First-principles data

crystal; space group; system; method; remark; result
ordered Hf₀.₅Zr₀.₅O₂; #7; Y on the Hf site (YHf), polar orthorhombic phase, Hf and Zr in alternate (001) planes, charge 0, spin 1/2, about C1 symmetry, nucleus: Hf with 7 O at 2.09 to 2.21 Å, 2.13 Å from the atom with the most spin; PBEsol on HSE06 geometries; "a lower, rearranged state exists; the defect's images may have set the spin's place"; integrated spin magnetization in the atom's Voronoi volume -0.007 electrons
diamond cubic elemental silicon; #227; complex of Ni at an interstitial site and a substitutional Zn impurity (Niᵢ–Zn_Si), charge -1, spin 1/2, about Cs symmetry, nucleus: Si with 4 Si at 2.33 to 2.45 Å and 1 Ni at 2.34 Å, 2.34 Å from the atom with the most spin, mean of 2 alike; PBEsol on HSE06 geometries; -; integrated spin magnetization in the atom's Voronoi volume 0.010 electrons
4H-carborundum; -; complex of a missing Si atom and S on the C site (VSi–SC), 4H polytype, charge 0, spin 1, on the hexagonal site of C and the hexagonal site of Si, about Cs symmetry, nucleus: Si with 4 C at 1.83 to 1.91 Å, 1.83 Å from the atom with the most spin, mean of 2 alike, the lower in isotropic coupling's size of 2 such; HSE06 hybrid DFT; -; "integrated spin magnetization in the atom's Voronoi volume 0.009 electrons; local s-channel spin population (PAW-sphere projection) -0.003 electrons; site-projected net spin of p character (PAW sphere) -0.005 electrons; N_d↑ − N_d↓ in the atom's PAW sphere 0.009 electrons"
monoclinic hafnium(IV) oxide; -; Ag at an interstitial site (Agᵢ), charge 0, spin 1/2, about C1 symmetry, nucleus: Hf with 7 O at 2.09 to 2.32 Å and 1 Ag at 2.57 Å, 2.57 Å from the atom with the most spin; HSE06 hybrid DFT; this charge is never the stable one; "integrated spin magnetization in the atom's Voronoi volume 0.138 electrons; local s-channel spin population (PAW-sphere projection) 0.001 electrons; site-projected net spin of p character (PAW sphere) 0.004 electrons; N_d↑ − N_d↓ in the atom's PAW sphere 0.125 electrons"
β-Si3N4; P63/m; Rh on Si's site, charge -1, spin 1, about C1 symmetry, nucleus: Si with 4 N at 1.66 to 1.75 Å, 3.07 Å from the atom with the most spin; HSE06 hybrid DFT; -; "integrated spin magnetization in the atom's Voronoi volume 0.012 electrons; local s-channel spin population (PAW-sphere projection) 0.002 electrons; site-projected net spin of p character (PAW sphere) 0.003 electrons; N_d↑ − N_d↓ in the atom's PAW sphere 0.005 electrons"
rutile tin(IV) oxide; -; complex of Zn on the Sn site and N on the O site (ZnSn–NO), charge +2, spin 1/2, about C1 symmetry, nucleus: Sn with 6 O at 1.99 to 2.26 Å, 3.17 Å from the atom with the most spin; PBEsol on HSE06 geometries; -; integrated spin magnetization in the atom's Voronoi volume 0.015 electrons
wurtzite AlN; P63mc; Ti on Al's site next to Zr on Al's site, charge -1, spin 1/2, about Cs symmetry, nucleus: Ti with 4 N at 2.01 to 2.09 Å, part of the defect, 2.66 Å from the atom with the most spin; HSE06 hybrid DFT; the ground state is unsure; "integrated spin magnetization in the atom's Voronoi volume 0.096 electrons; local s-channel spin population (PAW-sphere projection) 0.001 electrons; site-projected net spin of p character (PAW sphere) 0.025 electrons; N_d↑ − N_d↓ in the atom's PAW sphere -0.023 electrons"
hexagonal lanthanum sesquioxide; -; Y on the La site (YLa), charge -1, spin 1/2, about Cs symmetry, nucleus: La with 7 O at 2.35 to 2.83 Å, 3.83 Å from the atom with the most spin, mean of 2 alike; DD-PBE0 on HSE06 geometries; the defect's images may have set the spin's place; integrated spin magnetization in the atom's Voronoi volume 0.071 electrons
zinc-blende SiGe; F-43m; P on Ge's site next to P on Si's site, an ordered alloy, charge +1, spin 1/2, about C3v symmetry, nucleus: Si with 4 Ge at 2.40 Å, 7.95 Å from the atom with the most spin, mean of 3 alike; r²SCAN on HSE06 geometries; -; integrated spin magnetization in the atom's Voronoi volume 0.016 electrons
monoclinic zirconium(IV) oxide; #14; complex of Cl on the O site and Al on the Zr site (ClO–AlZr), charge -1, spin 1/2, on the O site with 3 Zr at a mean 2.09 Å, about C1 symmetry, nucleus: Zr with 7 O at 2.07 to 2.27 Å, 3.19 Å from the atom with the most spin; PBEsol on HSE06 geometries; -; integrated spin magnetization in the atom's Voronoi volume 0.154 electrons
zinc-blende gallium monoarsenide; -; Co on the Ga site (CoGa), charge -1, spin 3/2, about Td symmetry, nucleus: Ga with 4 As at 2.45 to 2.46 Å, 6.94 Å from the atom with the most spin, mean of 12 alike; HSE06 hybrid DFT; -; integrated spin magnetization in the atom's Voronoi volume 0.000 electrons
β-gallium sesquioxide; -; complex of In on the Ga site and Fe on the Ga site (InGa–FeGa), charge 0, spin 5/2, on the Ga site with 6 O at a mean 2.00 Å and the Ga site with 6 O at a mean 2.00 Å, about C1 symmetry, nucleus: Fe with 6 O at 1.94 to 2.12 Å, part of the defect and with the most spin; DD-PBE0 on HSE06 geometries; -; integrated spin magnetization in the atom's Voronoi volume 4.319 electrons
cubic yttrium sesquioxide; #206; complex of N on the O site and N on the O site (NO–NO), charge -1, spin 1/2, about C2 symmetry, nucleus: Y with 2 N at 2.25 to 2.26 Å and 4 O at 2.30 to 2.35 Å, 2.25 Å from the atom with the most spin; DD-PBE0 on HSE06 geometries; this charge is never the stable one; integrated spin magnetization in the atom's Voronoi volume -0.022 electrons
low quartz (silicon(IV) oxide); -; complex of S on the O site and N on the O site (SO–NO), charge 0, spin 1/2, about C1 symmetry, nucleus: Si with 3 O at 1.61 to 1.62 Å and 1 N at 1.69 Å, 1.69 Å from the atom with the most spin; r²SCAN on HSE06 geometries; -; integrated spin magnetization in the atom's Voronoi volume 0.005 electrons
hafnon (hafnium(IV) silicate); -; Co on the Hf site (CoHf), charge -1, spin 2, about C2v symmetry, nucleus: Si with 4 O at 1.61 to 1.62 Å, 2.79 Å from the atom with the most spin; PBEsol on HSE06 geometries; -; integrated spin magnetization in the atom's Voronoi volume 0.003 electrons
germanium-I; -; substitutional Hg impurity (HgGe), at the measured lattice, charge -1, spin 1/2, about Cs symmetry, nucleus: Ge with 3 Ge at 2.42 to 2.45 Å and 1 Hg at 2.51 Å, 4.1 Å from the atom with the most spin, mean of 2 alike; DD-PBE0 on HSE06 geometries; "probably depends on the cell's size; sensitive to the k-mesh"; integrated spin magnetization in the atom's Voronoi volume 0.037 electrons